Computed values

Within transition-state theory on HSE06-D3(BJ)//r2SCAN+rVV10, the reaction C6H4N3* + H* → benzotriazole at a full inhibitor layer of benzotriazole (bound by benzotriazole + OH* → C6H4N3* + H2O; 3.6 per nm²) on amorphous Al2O3 with 7.2 OH per nm² (1.11 nm² cell) (remark: r2SCAN+rVV10 missed its lab check on layers' densities and losses; one patch of a glass that a learned potential made; other bonds change too; the slab has a lower form) is found to have a log10 of the rate constant of the reverse reaction in s⁻¹ at 250 °C of 11.8, an E_a for desorption of the gaseous product (Arrhenius, 250 °C) of 1.56 eV and a log10 of the rate coefficient for desorption of the gaseous product in s⁻¹ at 250 °C of 2.7.

The reaction O-H* + Ru(tmm)(CO)3 → O-Ru(CO)3(tmm·H)* (Ru(tmm)(CO)3 = tricarbonyl(trimethylenemethane)ruthenium) at a full inhibitor layer of trimethoxy(propyl)silane (bound by Si(nPr)(OMe)3 + H* → SiC5H13O2* + CH4O; 2.5 per nm²), less one molecule per cell, on amorphous HfO₂ with 6.7×10¹⁴ OH/cm² (surface cell area 1.19 nm², p = 10 Pa) was studied in transition-state theory on r2SCAN+rVV10 (remark: not checked against measurements; one patch of a glass that a learned potential made; other bonds change too; with estimated vibrations), where its log10 of the rate constant of the reverse reaction in s⁻¹ at 250 °C equals -2.3.